First-principles data

Formula  Symmetry  Case  Functional  Remark  Result
Zn3Ga5  R-3m  neutral Zn vacancy, 32-atom cell, Ga-rich  r2SCAN  -  formation energy 0.4 eV
TaSn2PtSe8  Pm  free-standing 2D crystal, 1 layer  HISS+SOC  -  theoretical band gap 0.0 eV
PdNi6  R-3m  -  r2SCAN  -  density of states within about 0.2 eV of the Fermi level 1.246 states/eV per atom; spin polarisation near the Fermi level -75.46 %; shear modulus (Hill average) 94.80 GPa; Young's modulus (Hill average) 247.0 GPa; elastic constant C11 358.1 GPa; elastic constant C12 147.9 GPa
(110)-oriented La2AsTe surface  P4/mmm  12.5 Å film  AM05  doubtful: it includes the strain energy of another functional's geometry  surface energy 0.5 J/m²